First-principles data

According to r2SCAN, HfNi2Zn in Fm-3m has a volume per atom of 13.6 Å^3/atom.